Simulation summary

* AuCuIn in I4/mmm: HSE06 (remark: doubtful: it includes the strain energy of another functional's geometry) enthalpy of formation -0.15 eV/atom
* Au8In2SnPbSb4 in Cmmm: HSE06 enthalpy of formation -0.03 eV/atom
* Sc2Si3 in Fdd2: MS1 (remark: doubtful: it includes the strain energy of another functional's geometry) enthalpy of formation -0.47 eV/atom
* Ag12AlGa5 in P-62m: WC (remark: doubtful: it includes the strain energy of another functional's geometry) enthalpy of formation -0.08 eV/atom
* ordered Sn0.25Ge0.75SSe0.5Te0.5 in #8: LDA (remark: doubtful: it includes the strain energy of another functional's geometry) enthalpy of formation -0.18 eV/atom
* ordered Cd0.4Hg0.6S0.6Se0.4 in #44: HSE06 enthalpy of formation -0.47 eV/atom
* ordered Cd0.2Zn0.8Se0.4Te0.6 in #160: HSE06 enthalpy of formation -0.67 eV/atom
* Cu3MgS2Te2 in #5: TM (remark: doubtful: it includes the strain energy of another functional's geometry) enthalpy of formation -0.26 eV/atom
* RuTaV2 in #216: r2SCAN+SOC (remark: doubtful: it includes the strain energy of another functional's geometry) enthalpy of formation -0.29 eV/atom
* C4NbV5 in #83: HSE06 enthalpy of formation -0.37 eV/atom
* Cs2GeF2Br2Cl2 in Fmmm: PBEsol enthalpy of formation -1.85 eV/atom
* Ba2Sr4TiO8 in I4/mmm: SevenNet-l3i5+D3(BJ) (machine-learned potential) enthalpy of formation -2.79 eV/atom
* ordered Cd0.5Hg0.5S0.5Se0.5 in #156: PET-OMat-S (machine-learned potential) enthalpy of formation -0.40 eV/atom
* O5PbTi2 in #59: mBEEF (remark: doubtful: it includes the strain energy of another functional's geometry) enthalpy of formation -2.83 eV/atom
* CaCu3GeO12Si3 in #148: r2SCAN enthalpy of formation -2.08 eV/atom
* Nb2TaW3 in #123: r2SCAN+SOC enthalpy of formation -0.05 eV/atom
* Nb3B2 in P4/mbm: PBEsol enthalpy of formation -0.70 eV/atom
* ordered Cs0.75Rb0.25ScS2 in #160: PBEsol enthalpy of formation -1.76 eV/atom
* Ba3O9PbZr2 in #164: LDA (remark: doubtful: it includes the strain energy of another functional's geometry) enthalpy of formation -3.14 eV/atom
* Mo3SSe6TeV in #6: r2SCAN (remark: doubtful: it includes the strain energy of another functional's geometry) enthalpy of formation -0.71 eV/atom
* BaSrRu2Ir2O12 in C2: r2SCAN (remark: doubtful) enthalpy of formation -1.54 eV/atom
* AsBi3Li4Mg4 in #215: PBEsol enthalpy of formation -0.49 eV/atom
* Ir2MnTe6 in #12: r2SCAN enthalpy of formation -0.33 eV/atom
* BaMnCoP2 in I-4m2: r2SCAN enthalpy of formation -0.83 eV/atom